First-principles data

## CaRh3O4 (Pm-3n)
DFT-r2SCAN results
lightness (L*): 61
a*: -4
CIELAB b*: 0.00
CIELAB chroma C*: 4

## Ir2ZrAl (P4/mmm)
DFT-r2SCAN results
lightness (L*): 73
a*: -1
CIELAB b*: -3
CIELAB chroma C*: 3

## 1T-VS2 (P-3m1)
r²SCAN+rVV10 results
lightness (L*): 71
a*: -6
CIELAB b*: 12
CIELAB chroma C*: 13

## Y2Ni2SiC (Immm)
DFT-r2SCAN results
lightness (L*): 73
a*: -6
CIELAB b*: 0.00
CIELAB chroma C*: 6

## PdCu2Zn6 (P-62m)
DFT-r2SCAN results
lightness (L*): 83
a*: 10
CIELAB b*: 2
CIELAB chroma C*: 10

## Sr4CaMg2 (R-3m)
DFT-r2SCAN results
lightness (L*): 83
a*: 1
CIELAB b*: 9
CIELAB chroma C*: 9

## La6SnSe5 (C2/m)
r²SCAN+rVV10 results
lightness (L*): 60
a*: 4
CIELAB b*: 3
CIELAB chroma C*: 5

## CaCuIn (P-62m)
DFT-r2SCAN results
lightness (L*): 84
a*: -4
CIELAB b*: 14
CIELAB chroma C*: 14

## BaTiPt (P4/nmm)
DFT-r2SCAN results
lightness (L*): 74
a*: -9
CIELAB b*: 6
CIELAB chroma C*: 11

## SrAg3Au (I4mm)
DFT-r2SCAN results
lightness (L*): 87
a*: -5
CIELAB b*: 8
CIELAB chroma C*: 9

## TbAl2Si2 (P-3m1)
DFT-r2SCAN results
lightness (L*): 73
a*: 0.00
CIELAB b*: -2
CIELAB chroma C*: 2

## Y3Rh5Si2 (P4/mbm)
DFT-r2SCAN results
lightness (L*): 75
a*: 3
CIELAB b*: 12
CIELAB chroma C*: 13

## Th6CoTl2 (P-62m)
DFT-r2SCAN results
lightness (L*): 87
a*: -1
CIELAB b*: 3
CIELAB chroma C*: 3

## BaYCuSi3 (Fmmm)
DFT-r2SCAN results
lightness (L*): 72
a*: 0.00
CIELAB b*: -1
CIELAB chroma C*: 2

## Pt3Te8 (R-3)
r²SCAN+rVV10 results
lightness (L*): 78
a*: 3
CIELAB b*: 0.00
CIELAB chroma C*: 3

## NaTlTe2 (P-6m2)
r²SCAN+rVV10 results
lightness (L*): 56
a*: 15
CIELAB b*: -1
CIELAB chroma C*: 15

## Ti2Zn3Ga3 (Pmmm)
DFT-r2SCAN results
lightness (L*): 77
a*: -3
CIELAB b*: 2
CIELAB chroma C*: 3

## CaRhIrSn2 (P4/nmm)
DFT-r2SCAN results
lightness (L*): 80
a*: 1
CIELAB b*: 7
CIELAB chroma C*: 8

## Sr4AgGa3 (Pmm2)
DFT-r2SCAN results
lightness (L*): 74
a*: 2
CIELAB b*: -1
CIELAB chroma C*: 2

## MgMnB4 (P6/mmm)
DFT-r2SCAN results
lightness (L*): 70
a*: -4
CIELAB b*: -5
CIELAB chroma C*: 6

## tetragonal Nb5Ge3
DFT-r2SCAN results
lightness (L*): 76
a*: 2
CIELAB b*: 2
CIELAB chroma C*: 3

## ordered Zr0.25Ti0.75Fe (P4/mmm)
DFT-r2SCAN results
lightness (L*): 76
a*: 2
CIELAB b*: 0.00
CIELAB chroma C*: 2

## Nb4W3Rh (Pmmm)
DFT-r2SCAN results
lightness (L*): 84
a*: 1
CIELAB b*: 7
CIELAB chroma C*: 7

## YPtAu2 (Cmcm)
DFT-r2SCAN results
lightness (L*): 78
a*: -1
CIELAB b*: 0.00
CIELAB chroma C*: 1